lithium strontium arsenide (LiSrAs) in No. 62 was studied in DD-RSH-CAM with spin-orbit coupling, where its theoretical DD-RSH-CAM minimum direct gap minus fundamental gap equals 0.00 eV. Within DD-RSH-CAM with spin-orbit coupling, zinc beryllium oxide (ZnBeO2) in No. 26 is found to have a theoretical DD-RSH-CAM minimum direct gap minus fundamental gap of 0.00 eV. AlBiTeO6 in No. 149 was studied in DD-RSH-CAM with spin-orbit coupling, where its theoretical DD-RSH-CAM minimum direct gap minus fundamental gap equals 0.04 eV. Within DD-RSH-CAM with spin-orbit coupling, Mg4Ba4Li3K5H24 in No. 160 is found to have a theoretical DD-RSH-CAM minimum direct gap minus fundamental gap of 0.00 eV.